Simulation summary

With r2SCAN+rVV10, we obtain for cadmium thiogallate (space group P$\bar{3}$m1, No. 164) a formation enthalpy of -0.8 eV atom⁻¹.
Calculations on AgPd$_{5}$P (space group P4/mmm, No. 123) with PBEsol yield an electrical resistivity at 300 K of 9 μΩ·cm.
With r2SCAN, we obtain for half-Heusler SnAlLi an atomic volume of 22 Å^3/atom.
Calculations on Cd$_{2}$Mg$_{2}$Ba (space group P4/nmm, No. 129) with r2SCAN yield a density ρ of 4.61 g/cc, an energy above the convex hull of competing phases of 56 meV per atom, a cohesive energy (E$_{coh}$) of 1.71 eV atom⁻¹ and a DOS(E$_{F}$) of 0.74 per eV per atom.